{"compound": "La2CoPdC", "space_group": "No. 123", "method": "r2SCAN", "atomic volume [Å³/atom]": 20}
{"compound": "Gd2V2O7", "space_group": "P-1", "method": "PBEsol", "remark": "not the ground state", "largest on-site spin moment [μB]": 6.862}
{"compound": "SrScAg2", "space_group": "No. 123", "method": "r2SCAN", "D(E) averaged from about 0.4 eV below to about 0.4 eV above E_F [states/eV per atom]": 0.768}
{"compound": "Rh3Cu", "space_group": "No. 187", "method": "r²SCAN+SOC", "remark": "doubtful: it includes the strain energy of another functional's geometry", "heat of formation [eV atom⁻¹]": 0.1}
{"compound": "BaCa3La2Nb2O12", "space_group": "No. 6", "method": "r2SCAN", "heat of formation [eV atom⁻¹]": -3.3}
{"compound": "Li2CrF6", "space_group": "No. 136", "system": "neutral vacancy on the lithium sublattice, vs. pure elements, 36 atoms/cell", "method": "r2SCAN", "remark": "doubtful: it includes the strain energy of another functional's geometry", "defect formation enthalpy ΔH_f [eV]": 6.4}
{"compound": "FeIrPt6", "space_group": "No. 139", "system": "(100)-oriented surface, 9.6 Å thick", "method": "r2SCAN", "D(E) averaged from about 0.2 eV below to about 0.2 eV above E_F [states/eV per atom]": 0.919, "spin polarisation in the vicinity of the Fermi level [%]": 1.05, "largest on-site spin moment [μB]": 3.606}
{"compound": "Ni6Cu3Sn2Sb", "space_group": "No. 164", "system": "(10-10)-oriented surface, 7.2 Å thick", "method": "r2SCAN", "work function φ [eV]": 4.7}
{"compound": "FeNi2", "space_group": "No. 141", "system": "(001)-oriented surface, 10.5 Å thick", "method": "PBEsol", "D(E) averaged from about 0.2 eV below to about 0.2 eV above E_F [states/eV per atom]": 0.797, "largest on-site spin moment [μB]": 3.044}
{"compound": "Ta4W", "space_group": "I4/m", "system": "(100) surface, 10.9 Å film", "method": "EAM (force field)", "surface energy σ [J/m²]": 2.4}
{"compound": "CdIn2O4", "space_group": "No. 141", "system": "ruthenium atom occupying an indium lattice site, 1 in every 8 substituted", "method": "r2SCAN", "remark": "doubtful: the moment doesn't fit the electron count, so bands are partly filled on this k-mesh", "total magnetic moment per cell [μB]": 1.111, "largest on-site spin moment [μB]": 0.829}
{"compound": "rock-salt InN", "space_group": "Fm-3m", "system": "Mg substituting for In, 1 in 16", "method": "PET-OMAD-S (machine-learned potential)", "ΔE_sub [eV]": -1.4}
{"compound": "NbWMo3", "space_group": "No. 107", "system": "(100)-oriented surface, 7.9 Å thick", "method": "r2SCAN", "surface energy σ [J/m²]": 3.6}
{"compound": "Ca3N2", "space_group": "P-3m1", "system": "(11-20) surface, 9.6 Å film", "method": "WC", "conduction band minimum below the vacuum level [eV]": 1.2}
{"compound": "SnGe2Si3N8", "space_group": "No. 44", "system": "oxygen atom occupying a nitrogen lattice site (next to 2 Ge and 2 Si), 1 in every 16 substituted", "method": "MS2", "calculated largest E_g near the Fermi energy [eV]": 2.520, "calculated HOMO-LUMO gap [eV]": 0.000}
{"compound": "AgBSe2", "system": "gallium atom occupying a boron lattice site in a sheet, 1 in every 8 substituted", "method": "LDA", "remark": "doubtful", "E_vac − E_VBM [eV]": 5.6}
{"compound": "Pb8Bi4I3Br", "space_group": "No. 166", "method": "PET-MAD-S 1.6 (machine-learned potential)", "θ_D from the mean sound velocity [K]": 123.5}
{"compound": "Pt2PdF9", "space_group": "No. 150", "system": "neutral vacancy on the platinum sublattice, vs. pure elements, 36 atoms/cell", "method": "SG4", "remark": "doubtful: it includes the strain energy of another functional's geometry", "defect formation enthalpy ΔH_f [eV]": 1.1}
{"compound": "Mg2SnSiP4", "space_group": "No. 82", "method": "evGW0@PBEsol", "calculated largest E_g near the Fermi energy [eV]": 2.101, "calculated HOMO-LUMO gap [eV]": 2.101}
{"compound": "Sc2S2Te", "space_group": "No. 71", "system": "(010)-oriented surface, 10.1 Å thick", "method": "r2SCAN", "surface energy σ [J/m²]": 0.4}
{"compound": "NbTi2Sn2S10", "space_group": "C2/m", "method": "rVV10", "D(E) averaged from about 0.4 eV below to about 0.4 eV above E_F [states/eV per atom]": 0.266, "G_VRH [GPa]": 22.55, "Young's modulus (Voigt–Reuss–Hill average) [GPa]": 56.59, "polycrystalline Poisson's ratio ν (Hill average)": 0.255}
{"compound": "Mg3ZnCd6S2Te8", "space_group": "No. 1", "method": "PBEsol", "remark": "doubtful: it relaxed to a cell whose proportions differ from the given one's by over 8%", "heat of formation [eV atom⁻¹]": -0.6}
{"compound": "SrTi4O8", "space_group": "No. 166", "system": "hafnium atom occupying a titanium lattice site (site 1 of 2), 1 in every 8 substituted", "method": "TM", "D(E) averaged from about 0.4 eV below to about 0.4 eV above E_F [states/eV per atom]": 0.613}
{"compound": "Pt5NiGeSi2", "space_group": "C2", "system": "neutral Si-on-Ge antisite, 36-atom cell", "method": "r2SCAN", "D(E) averaged from about 0.4 eV below to about 0.4 eV above E_F [states/eV per atom]": 0.316}